Computed values

HSE06 hybrid DFT predicts that RbCuZnSe$_2$ (Cmme, #67) has a highest Gamma-point phonon wavenumber of the calculated cell of 301.5 cm^-1.
r2SCAN meta-GGA gives Cs2P2SO5 (Imm2) (+1% biaxial strain in the (001) plane) a maximum distance from S to its first-shell neighbors of 2.139 angstrom and a strain perpendicular to the (001) plane of -0.647 %.
DFT (PBEsol) predicts that BaTlSe6I (P-6m2) (remark: doubtful) has an electronic density of states near the Fermi level (within about 0.2 eV) of 0.270 states/eV per atom.
HSE06 hybrid DFT predicts that CdZn$_2$SeTe$_2$ (P2, #3) (+2.4% strain along the [010] axis, no transverse cell relaxation) has a min. optical phonon freq. at Γ (imag. as negative) of 32.15 cm^-1.
HSE06 hybrid DFT gives Sr2Ir3Ge (R-3m) (remark: doubtful: it includes the strain energy of another functional's geometry) a ΔH$_f$ of -0.4 eV/atom.
r2SCAN meta-GGA gives zircon-type LuPO4 (I41/amd) (+3% uniaxial strain along [001]) an a-axis lattice constant of 6.732 angstrom, a lattice parameter c of 6.133 angstrom, a crystal density of 6.450 g/cm3, an average distance from each atom to its closest neighbor of 1.661 angstrom, a minimum distance from Lu to its nearest neighbors of 2.241 angstrom and a maximum distance from Lu to its first-shell neighbors of 2.405 angstrom. In the lab, unstrained LuPO4 (I41/amd) shows a density of 6.5 g/cm³ (single crystal, Ce-activated). In the lab, unstrained LuPO4 (xenotime, I41/amd) shows a = 6.785, c = 5.947 Å (single crystal, single-crystal X-ray diffraction).
DFT (PBEsol) predicts that ZnPd$_2$In (Fm$\bar{3}$m, #225) has a min. optical phonon freq. at Γ (imag. as negative) of 116.6 cm^-1.
r2SCAN meta-GGA gives Ti2Ag2C (R-3m) a crystal density of 7.239 g/cm3, an average distance from each atom to its closest neighbor of 2.419 angstrom, an a-axis lattice constant of 3.051 angstrom, a lattice parameter c of 27.61 angstrom and a mean Ag-site bond distance (CN = 13) of 3.015 angstrom.
optB88-vdW gives YHfN$_2$ (R$\bar{3}$m, #166) a volume of 13 Å³ per atom.
rVV10 predicts that 1T-NbTe$_2$ (+2.25% strain along the [11$\bar{2}$0] axis, no transverse cell relaxation) has an electronic density of states near the Fermi level (within about 0.2 eV) of 0.738 states/eV per atom, a mean Fermi velocity ⟨v$_F$⟩ of 3.933 10⁵ m/s, a ΔE vs. the undeformed cell of 4.026 meV atom⁻¹ and a uniaxial tensile stress (negative in compression) of 2.014 GPa.
TM predicts that MgZrIrIn (F$\bar{4}$3m, #216) (uniaxially strained by +1.5% along [110]) has a volume of 18 Å³ per atom.
r²SCAN+D3(BJ) predicts that InGa2Te2Se (Cm) (+3% biaxial strain in the (001) plane, other dimensions held) has a min. optical phonon freq. at Γ (imag. as negative) of 36.72 cm^-1.
rVV10 predicts that Zr3Se4Te2 (P-3m1) has a volume of 28 Å³ per atom.
SCAN gives Tl2AlH5 (P4/mmm) a volume of 15 Å³ per atom.
rev-vdW-DF2 gives Ti$_2$TaC$_3$ (P$\bar{3}$m1, #164) an electronic density of states near the Fermi level (within about 0.2 eV) of 0.257 states/eV per atom.
mBEEF gives CoNi$_2$ (I4/mmm, #139) (ε$_{biax}$ = +0.5% in the (001) plane) a computed E$_g$ of 0.0 eV.
DFT (PBEsol) gives BaSrPdAg (Amm2, #38) (remark: without LO-TO splitting) a highest-frequency Γ mode without LO–TO splitting of 126 cm^-1.
r2SCAN meta-GGA predicts that Mg6SO3Se2 (P1) (at 6 GPa) has a maximum distance from S to its first-shell neighbors of 2.479 angstrom and a volumetric strain of -14.43 %.
r2SCAN meta-GGA gives RbAlTe$_2$ (I4/mcm, #140) (remark: without LO-TO splitting) a highest-frequency Γ mode without LO–TO splitting of 344 cm^-1.
HSE06 hybrid DFT predicts that Ca$_4$GeS$_5$ (I4, #79) (same cell size and shape as Ca$_4$GeSe$_5$) has a computed E$_g$ of 3.5 eV.
r²SCAN+rVV10 gives CaMnBr4Cl2 (C2) a net magnetic moment μ of 0.4 μB/atom.
DFT (PBEsol) predicts that Cs$_2$SnSe$_3$ (Cmcm, #63) (remark: doubtful) has a m$_h$* (harmonic average over directions) of 0.568 m_0.
DFT (PBEsol) predicts that Ti$_4$PAsBiSb (P2/m, #10) (ε$_{biax}$ = -1.5% in the (001) plane) has a volume of 18 Å³ per atom.
TPSSh gives tetragonal PbTiO$_3$ (+2% biaxial (110) strain at constant perpendicular cell length) a computed E$_g$ of 2.7 eV.